monoclinic Ga₂Al₃As₅ in Cm, #8, Ge atom occupying a Ga lattice site (site 1 of 2), 1/6 substitution
functional: r2SCAN
b lattice parameter: 4.031 Å
average of the 4 shortest interatomic distances from the doping site: 2.514 Å
volume change per atom: 0.988 %

monoclinic Pd₂Se₃S in Pc, #7
functional: rev-vdW-DF2
remark: doubtful
b lattice parameter: 7.385 Å

monoclinic GeSiO₄ in P2₁, #4, F atom occupying an O lattice site (site 1 of 4), 1/16 substitution
functional: PBEsol
remark: doubtful
b lattice parameter: 5.045 Å
volume change per atom: 5.569 %

orthorhombic K₂NaLiAu₄S₄ in Imm2, #44
functional: PBE
remark: doubtful
b lattice parameter: 14.01 Å

Ba2Fe4S3Se3 in Amm2, Br substituting for Se (4-fold site), 1 in 6
functional: PBEsol
remark: doubtful
b lattice parameter: 8.669 Å
volume change per atom: 7.937 %

BaSrS2O6 in Pm, Bi substituting for S (site 2 of 2), 25% Bi
functional: LDA
b lattice parameter: 5.501 Å
unit-cell parameter c: 6.588 Å
volume change per atom: 6.278 %

monoclinic diantimony trisulfide (Sb₂S₃) in C2/m, #12, Bi atom occupying a S lattice site (3-fold site), 1/18 substitution
functional: r²SCAN+D3(BJ)
b lattice parameter: 3.826 Å
unit-cell parameter c: 9.402 Å
average of the 3 shortest interatomic distances from the doping site: 2.985 Å

orthorhombic Fe₃Ni in Cmmm, #65
functional: PBEsol
b lattice parameter: 3.900 Å
unit-cell parameter c: 7.819 Å
density ρ: 8.570 g/cm3
average nearest-neighbor distance: 2.413 Å
min. internuclear distance: 2.410 Å

triclinic silicon(IV) oxide (SiO₂) in P1, #1, Ge atom occupying a Si lattice site (site 1 of 4), 1/8 substitution
functional: PBEsol
b lattice parameter: 7.165 Å

orthorhombic Li₂Mg in Cmcm, #63
functional: r2SCAN
b lattice parameter: 10.24 Å
unit-cell parameter c: 4.941 Å

LiCaCu4 in Cmmm, under +0.5% of biaxial strain in the (100) plane ({11-20} on the underlying hexagonal axes)
functional: PBE
b lattice parameter: 9.297 Å
unit-cell parameter c: 4.195 Å

orthorhombic WCSe in Pmn2₁, #31
functional: PBE+D3(BJ)
remark: doubtful
b lattice parameter: 6.330 Å